Q: What does harmonic transition-state theory on rev-vdW-DF2 give for H2* dissociation to 2 H* on Co(0001) (remark: this method missed its lab check on barriers; a stray imaginary mode, so a lower structure may lie near; it probably has a faster way to split; DFT didn't follow the whole path)?
A: The log10 of the forward rate coefficient in s⁻¹ at 200 °C is 11.4, the log10 of the forward rate coefficient in s⁻¹ at 300 °C is 12.0, the log10 of the forward rate coefficient in s⁻¹ at 400 °C is 12.4, the log10 of the reverse reaction rate per site in s⁻¹ at unit coverages and 300 °C is 5.8 and the log10 of the reactive uptake coefficient per gas-surface collision at T = 300 °C is -0.3.

Task: estimate the PBEsol + Boltzmann transport with a constant relaxation time result for ScIrGe in Pnma (geometry optimized at the r²SCAN level, axis convention b < a < c) (remark: the same calculation in r2SCAN missed its lab check on Hall coefficients for a constant mean free path; the mean Hall coefficient's sign depends on the scattering that is assumed).
Answer: normal Hall coefficient at 295 K (low field along a, negative for n-type conduction) 15.3 ×10⁻¹⁰ m³/C, initial slope dρ_H/dB of the ordinary Hall resistivity for B ∥ b at 295 K (negative if electron-like) 6.00 ×10⁻¹⁰ m³/C, ordinary weak-field Hall coefficient at 295 K with the field along the c axis (negative for electron-like carriers) -6.98 ×10⁻¹⁰ m³/C and ordinary R_H at 295 K (low-field limit, directional average, negative if electron-like) 4.76 ×10⁻¹⁰ m³/C

Q: What does r2SCAN with a full core hole give for an O atom (neighbours In at 2.05 Å (which has 5 O), In at 2.09 Å (5 O), In at 2.18 Å (6 O); 2.54 Å from the defect) at an O vacancy (charge 0; the missing O was bonded to 4 In; nearest metals In at 1.9 Å, In at 2.1 Å, In at 2.2 Å, In at 2.4 Å and Zn at 3.5 Å) in In-Zn-O in the amorphous phase (In:Zn at. ratio 1:1) (broadening of 1 eV, energy axis shifted so the ZnO peak matches experiment) (remark: such values missed their lab check; a learned potential made the glass; it may ionize in a larger cell)?
A: The onset energy of the oxygen K-edge NEXAFS spectrum at the 0.25 Mb level is 531.28 eV, the spectral centroid E_c of the oxygen K-edge absorption in the range 528 to 548 eV is 538.20 eV, the oxygen K-edge absorption peak energy (1st of 2 peaks) is 532.7 eV and the O K-edge photoabsorption peak location (no. 2 of 2) is 537.2 eV.

Task: estimate the RPBE on rescaled rev-vdW-DF2 geometries result for the F_Ir defect 2.2 Å below the Ir(111) surface (remark: the same calculation in rev-vdW-DF2 missed its lab check on pure metals).
Answer: E_f(F_Ir) vs. HF(g) − 0.5 H2(g) and solid Ir 4.41 eV and E_segr from a like site at 4.4 Å depth to this site (negative if exothermic) -0.42 eV